Computed values

r2SCAN+rVV10 gives orthorhombic BaLuCuTe₂Se (space group Cmcm, No. 63) an E_hull of 1 meV/atom, an atomisation energy per atom of 4.66 eV per atom, a mass density of 7.03 g cm⁻³ and an E_form (SOC) of -1.543 eV per atom. r²SCAN gives monoclinic Hf₃Pd₄As₄ (space group Pm, No. 6) an average partial charge on hafnium by Bader partitioning of 1.75 e, an average partial charge on palladium by Bader partitioning of -0.47 e and an average partial charge on arsenic by Bader partitioning of -0.84 e. r2SCAN+rVV10 gives rhombohedral SrLa₄Y₃Te₈ (space group R-3m, No. 166) a formation enthalpy of -1.7 eV per atom. r²SCAN gives orthorhombic Ta₂NiRh₂ (space group Cmc2₁, No. 36) an average partial charge on tantalum by Bader partitioning of 1.40 e, an average partial charge on nickel by Bader partitioning of -0.49 e and an average partial charge on rhodium by Bader partitioning of -1.16 e. r2SCAN+U gives monoclinic Tl₅Ce₂F₁₂ (space group C2/m, No. 12) a Drude plasma frequency of 0.22 eV, an RMS Fermi velocity of 0.23 ×10⁵ m/s, a ρλ of 251 ×10⁻¹⁶ Ω m², a minimum unscreened plasma frequency of 0.01 eV, a Drude plasma energy (maximum over directions) of 0.38 eV and a ρλ product along the best axis of 84.3 ×10⁻¹⁶ Ω m². r²SCAN predicts that Ca3Rh2Zn4 (space group C2/m) has a hyperbolic window width of 0.00 eV and a mean interband ε″ (800–2500 nm) of 36. r²SCAN gives hexagonal HfAuZn (space group P-6m2, No. 187) a 5d-projected electron count per Hf site in the occupied bands of 3.4, an occupied Hf 5d band centre relative to E_F of -2.45 eV, a 5d-projected electron count per Au site in the occupied bands of 9.6, an occupied Au 5d band centre relative to E_F of -5.39 eV, a 3d-projected electron count per Zn site in the occupied bands of 9.9 and an occupied Zn 3d band centre relative to E_F of -7.59 eV. HSE06 predicts that tetragonal Li₁₀Mg₄O₉ (space group P4₂/nmc, No. 137) has a theoretical electronic band gap of 5.6 eV. r²SCAN gives V2CoIr2CuAl2 (space group P-4m2) a cell volume per atom of 13 A^3/atom. r²SCAN gives orthorhombic Ta₃Pd₂Pt₂ (space group Cmmm, No. 65) a hyperbolic window width of 0.00 eV and a mean interband ε″ (800–2500 nm) of 48. r2SCAN+rVV10 shifted to the HSE06 gap predicts that orthorhombic MgSb (space group Pbca, No. 61) has a refractive index along the a axis at 589 nm of 5.61, a refractive index along the b axis at 589 nm of 4.47 and a n_c(589 nm) of 4.66. r2SCAN shifted to the HSE06 gap predicts that orthorhombic Li₂SbBS₄ (space group Pmn2₁, No. 31) has a theoretical optical absorption onset relative to E_g of 0.50 eV, a photon energy at which the direct absorption coefficient reaches 10 μm⁻¹ of 2.53 eV, a direct absorption coefficient at 589 nm of 0.00 per μm and a limiting efficiency of a 0.5-micrometre-thick solar cell based on the direct absorption spectrum of 12.4 %. r²SCAN gives cubic TaNi₄Cu (space group F-43m, No. 216) a cell volume per atom of 12 A^3/atom. r²SCAN gives tetragonal CaBi₂S₂F₄ (space group I4/mmm, No. 139) a closest Ca–F contact distance of 2.37 angstrom, a closest Bi–F contact distance of 2.57 angstrom and a closest Bi–S contact distance of 2.82 angstrom. r2SCAN+rVV10 predicts that tetragonal RbInIBr (space group P4/mmm, No. 123) has a 4p-projected electron count per Rb site in the occupied bands of 6.0, a VBM-referenced center of mass of the occupied Rb 4p partial DOS of -10.72 eV, a 5s-projected electron count per In site in the occupied bands of 1.9, a VBM-referenced center of mass of the occupied In 5s partial DOS of -3.18 eV, a 5p-projected electron count per In site in the occupied bands of 0.9 and a 5p-projected electron count per I site in the occupied bands of 5.5. HSE06 gives triclinic Mn₂CrSe₄ (space group P1, No. 1) a theoretical minimum direct band gap of 0.35 eV.